First-principles data

Task: estimate the r²SCAN+rVV10 result for a (101)-oriented BaGa$_{2}$SiTe$_{6}$ surface (space group I422).
Answer: surface formation energy 0.4 J/m²

Task: estimate the r2SCAN result for a (111)-oriented Au$_{2}$ZrAl surface (space group Fm$\bar{3}$m).
Answer: surface formation energy 1.2 J/m²

Task: estimate the r²SCAN+rVV10 result for a (0001)-oriented TlZrSe$_{2}$ surface (space group P$\bar{3}$m1).
Answer: surface formation energy 0.4 J/m²

Task: estimate the PBE result for a (001)-oriented La$_{2}$AsTe surface (space group P4/mmm).
Answer: surface formation energy 0.4 J/m²